Computed values

When Si at the Ga position in Au$_3$GaMg$_4$ in P4/mmm (substitution level 1/4) is calculated with BEEF-vdW (remark: doubtful: it includes the strain energy of another functional's geometry), the ΔE$_{sub}$ is 0.7 eV.